SG4 gives a (10-10)-oriented surface of hexagonal PdNiSn (P-62m) (18.4 Å film) a work function φ of 4.57 eV.